1. Y₃InS₆ (Cmc2₁, #36): DFT (r2SCAN) hole mass along the a-axis 0.31 m0, c-axis hole effective mass 1.4 m0, m_h* along b 10 m0